Calculated properties

Task: estimate the PET-OMAD-S (machine-learned potential) result for Sr2W2N5 [C2/m] (remark: without LO-TO splitting).
Answer: ω$_{max}$(Γ) 928 1/cm

Q: What does DD-PBE0 give for Al2TiO5 [Pnnm] (at 5 GPa)?
A: The computed E$_g$^dir is 6.704 eV.

Task: estimate the WC result for intermetallic Nb$_5$MoCo$_4$ [#123].
Answer: computed band gap E$_g$ 0.00 eV

Task: estimate the r²SCAN result for Bi$_2$Si$_3$O$_9$ [#176] (at p = 8 GPa).
Answer: hole effective mass (harmonic mean over directions) 1.293 m₀